First-principles data

## La2O2S (C2/m), under +1.2% of biaxial strain in the (10-10) plane
GGA-PBEsol results
lattice constant a: 6.896 Å
lattice constant b: 4.064 Å
lattice constant c: 6.954 Å

## monoclinic Al2As6GaIn3 (Pm)
r2SCAN+D3(BJ) results
remark: doubtful: it includes the strain energy of another functional's geometry
formation energy: -0.43 eV/atom

## hexagonal Ga3Hf5 (P63/mcm)
GGA-PBEsol results
remark: doubtful: the average over energy may be far from the value at the Fermi level itself, and can even change the other way
density of states within about 0.4 eV of the Fermi level: 0.672 states/eV per atom

## wurtzite magnesium selenide (P63mc)
PW91 results
calculated band gap: 2.79 eV
measured: MgSe (zinc blende, F-43m): band gap 4.05 eV (300 K)

## tetragonal InN4Sc2Y (I-4m2)
GGA-PBEsol results
volume: 12.4 Å³/atom

## trigonal Mg2O3Zn(10-10) (P-3m1), 10.3 Å thick film
rigid-ion Morse (force field) results
surface energy: 2.78 J/m2

## CsSbO2 (C2/c), (001) surface, 9.4 Å film
HSE06@PBE results
electron affinity: 1.65 eV

## trigonal GaIn3SSe3 (P3m1), neutral Se(S), 32-atom supercell
PBE+D3 results
calculated widest gap near the Fermi level: 0.544 eV
calculated gap between filled and empty levels: 0.544 eV

## LaLuTe6, ultrathin sheet, +2.4% in-plane biaxial strain
revPBE results
remark: doubtful
density of states within about 0.4 eV of the Fermi level: 0.330 states/eV per atom

## orthorhombic PtSi2Zr(100) (Pmn21), 8.1 Å thick film
GGA-PBEsol results
mean distance to the nearest neighbour: 2.526 Å
distance between the film's outermost nuclei: 6.266 Å
shortest distance between two atoms: 2.452 Å

## Ti2BiAlO6 (R3)
GGA-PBEsol results
net magnetic moment: 0.15 μB/atom

## rhombohedral CGeSeZn(11-20) (R3m), 3.5 Å thick film
GGA-PBE results
ionization energy: 5.16 eV

## Pb5S4Se (R-3m), (11-20) surface, 4.2 Å film
GGA-PBEsol results
calculated band gap: 1.70 eV

## tetragonal Ag3Ni(110) (P4/mmm), 6.0 Å thick film
GGA-PBE results
remark: doubtful
density of states within about 0.2 eV of the Fermi level: 0.740 states/eV per atom

## corundum-type In2O3 (R-3c)
GGA-PBE results
formation energy: -1.53 eV/atom
measured: formation enthalpy -925.92 kJ/mol, or -1.9193 eV/atom (α, 298 K)

## A15 Nb3Pb, Bi(Pb), sublattice concentration 1/8
GGA-PBE results
remark: doubtful
density of states within about 0.4 eV of the Fermi level: 0.996 states/eV per atom

## orthorhombic GeO4Sn (Cmmm), neutral V(O) (next to 2 Ge and 1 Sn), supercell size: 24 atoms, reference: pure elements
GGA-PBE results
formation energy: 3.46 eV

## MnNb, thin film exposing the (010) face, roughly 11 Å in thickness, a {110} face of the cubic parent, outermost manganese substituted with iron
vdW-DF-cx results
work function: 4.03 eV

## monoclinic C2GeSi4Sn (Pm)
r²SCAN results
remark: doubtful: the cell and its end members may not have kept one structure
energy of mixing from Si4Ge3Sn and Si4C3Sn in the Pm structure: -56.25 meV/atom

## orthorhombic Mg6SiSn2 (Immm)
GGA-PBEsol results
highest zone-centre vibration of the computed cell: 291.5 cm⁻¹

## orthorhombic GeO4Si (C2221)
vdW-DF-cx results
calculated widest gap near the Fermi level: 3.957 eV
calculated gap between filled and empty levels: 3.957 eV

## trigonal Mg2Pb (magnesium plumbide) (P-3m1), neutral Mg(Pb), supercell size: 27 atoms, chemical potential limit: Mg-rich
r²SCAN results
remark: doubtful
formation energy: 0.09 eV

## trigonal AlIn2Sb3(11-20) (P3m1), 4.5 Å thick film
LDA results
calculated smallest direct gap: 1.385 eV

## monoclinic Cd7S2Se2Te4Zn (Pm)
GGA-PBE results
remark: doubtful: it includes the strain energy of another functional's geometry
energy of mixing from Cd4SSeTe2 and Zn4SSeTe2 in the R3m structure: -2.379 meV/atom

## orthorhombic HfN3Sc2 (Immm)
GGA-PBEsol results
volume: 11.2 Å³/atom

## Si5GeC2 (P-42m)
LDA results
density of states within about 0.4 eV of the Fermi level: 0.147 states/eV per atom

## cubic AgCs2F6Y(110) (Fm-3m), 10.0 Å thick film
r2SCAN+D3(BJ) results
remark: doubtful: it includes the strain energy of another functional's geometry
surface energy: 0.41 J/m2

## trigonal Ga6N5P (P31m)
GGA-PBEsol results
volume: 12.6 Å³/atom

## HfTaCN (R3m), (11-20) surface, 7.9 Å film
GGA-PBEsol results
work function: 3.64 eV

## β-cesium chloride(001), 3.4 Å thick film
GGA-PBEsol results
ionization energy: 5.69 eV
measured: CsCl (Pm-3m): ionisation energy 7.71 eV (photoelectric threshold)

## η-AuSn4 (Ccce), (001) surface, 13.0 Å film
r²SCAN results
surface energy: 0.46 J/m2

## rhombohedral SSe5Sn3 (R3)
RPBE+D3 results
mean electron effective mass: 0.28 m_e